Computed values

We ran binary-encounter-Bethe (BEB) theory on Hartree-Fock orbitals with an ωB97M-V threshold on gaseous PbCl3 (name: lead trichloride) (remark: not checked against measurements; too low, as an outer core shell is left out) and found that its total electron-impact ionization cross section at 100 eV is 12.0 Å², its total electron-impact ionization cross section at 200 eV is 9.16 Å², its total electron-impact ionization cross section at 500 eV is 5.19 Å² and its total electron-impact ionization cross section at 1000 eV is 3.09 Å².
When the band of the symmetric C-H stretch of CH3 bonded to O (one mode per cell) at the reacting site before the step OMe* + H* → MeOH (earlier: MeOH dissociates at a bond to H) on bare ruthenium (0001) substrate (cell covering 1.0 square nanometres) is calculated with r²SCAN+rVV10 (remark: such values missed their lab check in r2SCAN+rVV10), the wave number (harmonic) is 2998 cm-1, the anharmonic wavenumber ν̃_anh (Morse approximation) is 2867 cm-1 and the harmonic frequency of the deuterated isotopologue (D replacing H) is 2143 cm-1.
We ran RPBE at r²SCAN's lattice on F on O's site next to interstitial H in monoclinic HfO2 [P21/c] (charge 0, at a 3-fold site of O, C1 symmetry) and found that its ⟨d(H–Hf)⟩ over 2 Hf neighbors of the defect H is 2.018 angstrom and its length of the defect's F-H bond is 2.119 angstrom.
When Al-doped tetragonal (P42/nmc) Hf0.5Zr0.5O2 with Al on 12.5% of cation sites and compensating vacancies on 3.12% of O sites (fully relaxed, single Hf14Zr14Al4O62 SQS) is calculated with r²SCAN+rVV10 (remark: the tetragonal cell is distorted, and is tetragonal only on average), the O effective coordination number is 3.1 and the average bond length of O is 2.083 angstrom.
When gaseous W(OH) (name: hydroxotungsten) is calculated with CCSD(T)//ωB97X-D3(BJ) (remark: not checked against measurements; a ground state's spin is unsure), the IP_vert is 7.47 eV, the adiabatic ionization energy is 7.43 eV, the vertical electron affinity is 0.76 eV and the adiabatic electron affinity EA_ad is 0.91 eV.
When the reaction O-H* + InMe3 → O-InMe2* + CH4 (first ligand exchange) on hydroxylated In2O3 (bixbyite) (111), 3.4 bridging OH/nm^2 (cell cross-section 1.78 nm² parallel to the surface) is calculated with transition-state theory on r²SCAN+rVV10 (remark: this method missed its lab check on barriers), the log10 of the rate constant in s⁻¹ from the adsorbed state at 100 °C is 4.1, the log10 of the rate constant in s⁻¹ from the adsorbed state at 200 °C is 6.0, the log10 of the rate constant in s⁻¹ from the adsorbed state at 300 °C is 7.2 and the log10 of the rate constant in s⁻¹ from the adsorbed state at 400 °C is 8.1.
When 1L-Ga2Se3 (α-In2Se3 type) (biaxially strained by +4%, initialized in a polar state and then relaxed, six-coordinate metal layer above the four-coordinate one) is calculated with HSE06 on r²SCAN+rVV10 geometries (remark: not checked against measurements; another form is lower than the polar one), the vacuum-aligned VBM (top-side vacuum, at fractional distance 0.38 from Γ to M) is -6.884 eV and the CBM at Γ vs. vacuum (top surface) is -5.362 eV.
When the gas-phase reaction InH2(OiPr) → InH + iPrOH is calculated with r²SCAN-D4//PBE0-D3(BJ) (remark: not checked against measurements), the ΔH_rxn at 298 K is 55.1 kJ/mol.